First-principles data

DFT-r2SCAN run on CaCuAl in P6̄2m finished: mean Bader basin volume (Ca) = 14.0 Å³, mean Bader basin volume (Cu) = 25.6 Å³, mean Bader basin volume (Al) = 19.7 Å³
DFT-r2SCAN run on V₅Rh₄Ir in P4/mmm finished: mean Bader basin volume (V) = 9.7 Å³, mean Bader basin volume (Rh) = 17.1 Å³, mean Bader basin volume (Ir) = 18.1 Å³
DFT-r2SCAN run on YScRhIr in F-43m finished: mean Bader basin volume (Y) = 13.3 Å³, mean Bader basin volume (Sc) = 10.4 Å³, mean Bader basin volume (Rh) = 22.6 Å³, mean Bader basin volume (Ir) = 26.7 Å³
r2SCAN+U run on AgCuCr₂O₄ in P6̄m2 finished: mean Bader basin volume (Ag) = 17.7 Å³, mean Bader basin volume (Cu) = 14.2 Å³, mean Bader basin volume (Cr) = 7.7 Å³, mean Bader basin volume (O) = 11.1 Å³
DFT-r2SCAN run on Y6RuPd5 in Cmmm finished: mean Bader basin volume (Y) = 15.3 Å³, mean Bader basin volume (Ru) = 27.8 Å³, mean Bader basin volume (Pd) = 26.6 Å³
DFT-r2SCAN run on SrAuSi3 in I4mm finished: mean Bader basin volume (Sr) = 17.7 Å³, mean Bader basin volume (Au) = 25.6 Å³, mean Bader basin volume (Si) = 17.9 Å³
DFT-r2SCAN run on Sc₂AgAl₉ in P4/mmm finished: mean Bader basin volume (Sc) = 11.6 Å³, mean Bader basin volume (Ag) = 21.4 Å³, mean Bader basin volume (Al) = 17.6 Å³
DFT-r2SCAN run on K3Zn2SnF9 in P-3m1 finished: mean Bader basin volume (K) = 19.5 Å³, mean Bader basin volume (Zn) = 8.4 Å³, mean Bader basin volume (Sn) = 19.1 Å³, mean Bader basin volume (F) = 15.1 Å³
DFT-r2SCAN run on Mg₄PdIn₂ in Cmmm finished: mean Bader basin volume (Mg) = 7.7 Å³, mean Bader basin volume (Pd) = 41.6 Å³, mean Bader basin volume (In) = 38.3 Å³
r2SCAN+rVV10 run on TaSeS in P3̄m1 finished: mean Bader basin volume (Ta) = 13.3 Å³, mean Bader basin volume (Se) = 26.1 Å³, mean Bader basin volume (S) = 23.3 Å³
r2SCAN+rVV10 run on Sr₃GaP₃ in Pnma finished: mean Bader basin volume (Sr) = 19.8 Å³, mean Bader basin volume (Ga) = 16.1 Å³, mean Bader basin volume (P) = 35.5 Å³
r2SCAN+rVV10 run on CsRbNiH₆ in P3m1 finished: mean Bader basin volume (Cs) = 36.9 Å³, mean Bader basin volume (Rb) = 28.2 Å³, mean Bader basin volume (Ni) = 11.9 Å³, mean Bader basin volume (H) = 10.4 Å³